methylated amorphous SiO2 (a model of SiOCH), with 2.8 Si-CH3 and 1.4 OH per nm², carrying the product of Mo(CO)6 → Mo(CO)5* + CO, H2 adsorbed, in-plane cell area 1.45 nm² / rev-vdW-DF2//r2SCAN+rVV10 (remark: not checked against measurements; one patch of a glass that a learned potential made; the slab may have a lower form) / molecular adsorption energy (negative if bound) -0.08 eV